SnGeO4 [F222] by WC (remark: doubtful: it includes the strain energy of another functional's geometry) => energy of mixing ΔE_mix (reference states: SnO2 and GeO2, both in space group I41/amd) 52.54 meV/atom
Sn3GeO8 [#21] by rigid-ion Morse (force field) => energy of mixing ΔE_mix (reference states: SnO2 and GeO2, both in space group I41/amd) 26.96 meV/atom